Calculated properties

Q: What does r²SCAN give for zinc on the manganese site (next to 6 Al and 6 Mn) in γ2-Mn<sub>5</sub>Al<sub>8</sub> (1 in 10)?
A: The electronic DOS in a window of about ±0.4 eV centered on the Fermi energy is 0.486 states/eV per atom, the near-E<sub>F</sub> spin polarization is -24.14 %, the net magnetic moment of the simulation cell (spin only) is 26.21 Bohr magnetons and the highest spin magnetic moment among all atomic sites is 3.379 Bohr magnetons.

Task: estimate the r2SCAN+rVV10 result for a neutral missing niobium atom (next to 3 Al, 3 Co, 9 Fe and 1 Nb) in Nb<sub>3</sub>Fe<sub>7</sub>CoAl [P3m1] (36-atom cell) (remark: not the ground state).
Answer: electronic DOS in a window of about ±0.4 eV centered on the Fermi energy 0.820 states/eV per atom, near-E<sub>F</sub> spin polarization 8.50 %, net magnetic moment of the simulation cell (spin only) 48.93 Bohr magnetons and highest spin magnetic moment among all atomic sites 2.680 Bohr magnetons

Task: estimate the r²SCAN result for an atomically thin sheet of CaMnCl6.
Answer: highest spin magnetic moment among all atomic sites 3.006 Bohr magnetons

Task: estimate the r2SCAN+D3(BJ)-ATM result for a neutral Zn vacancy (site 2 of 2) in MgZnO2 [Cmmm] (24-atom cell) (remark: doubtful: the moment doesn't fit the electron count, so bands are partly filled on this k-mesh).
Answer: net magnetic moment of the simulation cell (spin only) 1.75 Bohr magnetons and highest spin magnetic moment among all atomic sites 0.218 Bohr magnetons